First-principles data

C6Si5Sn (P-4m2, #115) by GGA-PBEsol -> Voigt–Reuss–Hill shear modulus 159.1 GPa, E_Hill 379.1 GPa, elastic stiffness constant C11 456.3 GPa, elastic stiffness constant C12 29.35 GPa, elastic stiffness constant C13 131.6 GPa
CaClO2Sb (P21/m, #11), +2% equibiaxial strain in (001), other strain components zero by GGA-PBEsol -> total energy per atom referenced to zero strain 5.203 meV per atom, ⟨σ_∥⟩ (tension positive) 2.134 GPa
CuAgHgSnSe4 (I-4) by HSE -> calculated bandgap energy 0.25 eV
CaLaAgCu (F-43m) by GGA-PBEsol -> intrinsic resistivity at 300 K 27.3 micro-ohm cm
Cd2PbSSe2 (P-3m1, #164) by optB88-vdW -> enthalpy of formation -0.66 eV per atom
MgZrTiO5 (Cmc21), at 4 GPa by GGA-PBEsol -> lowest optical-branch frequency at the BZ center (negative for an imaginary mode) 97.53 cm-1, average electronic part of the relative permittivity 4.508, orientationally averaged refractive index in the long-wavelength limit 2.123
CuPd2Sn (I4/mmm, #139), -4.5% equibiaxial strain in (010), other strain components zero by WC -> density of states within about 0.2 eV of the Fermi energy 0.363 states/eV per atom, average Fermi velocity 8.284 10⁵ m/s
H6IrKPb (F-43m, #216) by LC-ωPBE -> cell volume per atom 12.5 Å³ per atom